Calculations on the yttrium–lanthanum neutral-atom pair in isolation (spin treatment: unrestricted, state: lowest found) with scalar-relativistic MP2 (remark: unlike r2SCAN's) yield a net number of unpaired spins (0.9 Å apart) of 0.00 and a net number of unpaired spins (1 Å apart) of 0.00.

With detailed balance with unit sticking on r2SCAN+rVV10//rev-vdW-DF2, we obtain for adsorbed NHNH on Ni(111) (remark: the same calculation in rev-vdW-DF2 missed its lab check on binding energies) a log10 of the desorption rate constant in s⁻¹ (200 °C) of -6.2, a log10 of the desorption rate constant in s⁻¹ (300 °C) of -2.1 and a log10 of the desorption rate constant in s⁻¹ (400 °C) of 0.7.

Calculations on a freestanding (101)-oriented tetragonal Hf0.5Zr0.5O2 (P42/nmc) thin film with a thickness of 5 cation layers (indexing cell: 3.6 × 3.6 × 5.2 Å, cation order: alternating Hf/Zr planes, NH3 coverage: 3 per 45 Å² cell on each face) with r2SCAN on r2SCAN+rVV10 geometries (remark: not checked against measurements; it may have no barrier to the lower form; only metastable) yield a surface energy (mean of both faces, relative to the crystal and free NH3 at 0 K) of 0.35 J/m², an energy relative to the bulk monoclinic (P21/c) phase and free NH3 at 0 K of 214.0 meV per cation and an energy change from the bare film (per NH3 taken up, negative if favorable) of -0.864 eV.

With r2SCAN+rVV10, we obtain for bis(cyclopentadienyl)dihydridomolybdenum adsorbed on bare Cu(111) (0.88 nm² cell) a molecular adsorption energy (negative if bound) of -1.43 eV.